Calculated properties

## fluorinated α-Al2O3(0001), with 15.3 F per nm², reaction AlBr* + 2 F* → Al vacancy + AlF2Br(g) at a top Al atom (originally bonded to 3 O and 3 F), 1.37 nm² cell
ωB97M-V//r2SCAN+rVV10 results
remark: not checked against measurements
E_des(etch product): 3.55 eV

## gas-phase ion-pair production with cation rearrangement (e⁻ + RuH3 → RuH2⁺ + H⁻ + e⁻)
r2SCAN-D4//ωB97X-D3(BJ) results
remark: not checked against measurements
0 K thermochemical threshold energy: 9.63 eV

## aqueous conversion of [Ru(C6H4O2)2(H2O)2]⁻ (octahedral, doublet, ligand bound by 4 phenolic O) to [Ru(C6H4O2)2]⁻ (square planar, quartet, ligand bound by 4 phenolic O), balanced by liquid water; ligand, in any protonation state: catecholate
LC-ωPBE-D3(BJ)/SMD//B3LYP-D4 with no outer waters results
remark: not checked against measurements
ΔG°(25 °C): 18.0 kJ/mol

## full-Heusler Ni2TiIn, geometry optimized at the r²SCAN level
PBEsol + Boltzmann transport with a constant mean free path results
remark: the same calculation in r2SCAN missed its lab check; the lattice has imaginary phonons at 295 K in one or more functionals; the mean Hall coefficient's sign depends on the scattering that is assumed
295 K ordinary Hall coeff. (low field, − for electrons, + for holes): 0.048 ×10⁻¹⁰ m³/C

## a-InGaZnO4, O atom (bonded to 1 Ga and 2 Zn; 2.86 Å from the defect) at an O vacancy holding one H (charge -1; as H on metal; the missing O was bonded to 1 In, 1 Ga and 1 Zn; nearest metals Ga at 1.4 Å, In at 1.7 Å, Zn at 2.2 Å, Zn at 3.3 Å and In at 3.5 Å)
r2SCAN results
remark: such values missed their lab check; a learned potential made the glass; metals trap two of the electrons, and in HSE06 such forms are almost never as stable as charge +1
¹⁷O NMR quadrupolar coupling parameter C_Q: 5.69 MHz
electric field gradient asymmetry parameter: 0.67

## hydrogen adatom on the (0001) face of ruthenium with a pre-existing adlayer of 1.9 2,4-pentanedionate ligands per nm², 1.59 nm² cell, acac: acetylacetonate
rev-vdW-DF2 results
smallest bond length between H of the adsorbate and Ru of the surface: 1.90 angstrom

## gaseous TaF4(NHMe), name: tetrafluoro(methylamido)tantalum
ωB97M-V//ωB97X-D3(BJ) results
proportion of N 2p character in the vertically ionised molecular orbital: 69 %
proportion of H 1s character in the vertically ionised molecular orbital: 11 %
proportion of Ta 5d character in the vertically ionised molecular orbital: 9 %
proportion of F 2p character in the vertically ionised molecular orbital: 5 %
proportion of C 2p character in the vertically ionised molecular orbital: 5 %
r_rms of the orbital vacated on vertical ionisation: 1.5 angstrom

## gas-phase dissociative electron attachment e⁻ + SiMe2F2 → SiMe2F⁻ + F
r2SCAN-D4//ωB97X-D3(BJ) results
remark: not checked against measurements
0 K thermochemical threshold energy: 5.91 eV